Simulation summary

formula; symmetry; method; remark; result
La3Si6N11; P4bm, tetragonal; HSE; without LO-TO splitting; highest zone-center phonon 1156 cm⁻¹
Ag2CdSiTeSe3; Cm; r²SCAN+rVV10; -; "density 5.64 g/cm³; energy above competing phases 62 meV/atom; cohesive energy 3.23 eV/atom"